First-principles data

W2MoSi6 (C222), (001) surface, 19.8 Å film / r²SCAN (remark: doubtful: it includes the strain energy of another functional's geometry) / surface energy σ 2.13 J m⁻²
Be2Cd2HgTe5 (R3m), (11-20) surface, 4.3 Å film / PBE+D3(BJ) (remark: doubtful: it includes the strain energy of another functional's geometry) / surface energy σ 0.36 J m⁻²
(112̄0) GaAlO₃ surface (R3c), 9.8 Å thick / MACE-MPA-0 (machine-learned potential) / surface energy σ 1.57 J m⁻²
(010) BaSnS₂ surface (P2₁/c), 12.1 Å thick / r²SCAN / surface energy σ 0.25 J m⁻²